compound  case  functional  remark  lattice thermal conductivity (LTC) at T = 200 K [W/m·K]  lattice thermal conductivity (LTC) at T = 400 K [W/m·K]  lattice thermal conductivity (LTC) at T = 600 K [W/m·K]
periclase (magnesium oxide)  carbon replacing oxygen (CO), charge state -2, free-carrier scattering neglected, defect concentration 1 × 10²⁰ cm⁻³  r2SCAN + T-matrix and Boltzmann transport  this method missed its lab check on dopants that give free carriers; the defect's scattering is probably a little low  71.8  34.1  22.1